Compound, Symmetry, Case, Functional, Remark, "Change in relaxed ideal work of fracture per In atom (energy at the new surface minus that in the bulk, negative if embrittling) [eV]", Relative change in relaxed W_sep vs. the pure crystal [%], Ideal work of separation to form two relaxed surfaces [J m-2]
gallium nitride, P6_3mc, "(10-10) cleavage through a layer of substitutional In on Ga sites, wurtzite, 1.51 In atoms/nm² (1 per 4 primitive surface cells), charge-neutral supercell, cleaved across an interlayer spacing of 1.84 Å, both faces terminated by Ga and N", r²SCAN, not checked against measurements, -0.23, -1.5, 3.66